## bare WC(0001), ending in W versus amorphous HfO2 with 6.7 OH per nm², initial uptake of tetrakis(dimethylamido)hafnium with no inhibitor, precursor partial pressure 10 Pa
transition-state theory on r2SCAN+rVV10 (no better than guessing on published processes) results
remark: this method missed its lab check on sticking probabilities; first steps on ideal surfaces, not a film's selectivity; one patch of a glass that a learned potential made; this approach missed its lab check on selectivity; uptake on WC(0001) may be too high
log10 of the uptake rate ratio, WC(0001) versus HfO<sub>2</sub>, 150 °C: 0.0
log10 of the uptake rate ratio, WC(0001) versus HfO<sub>2</sub>, 250 °C: 0.0
log10 of the uptake rate ratio, WC(0001) versus HfO<sub>2</sub>, 350 °C: 0.0